First-principles data

[HSE06] Ba2Pd(AsO4)2 [C2/m, No. 12], (001) slab, terminated by O over O and Ba, from the bulk band edges: VBM depth below vacuum = 6.59 eV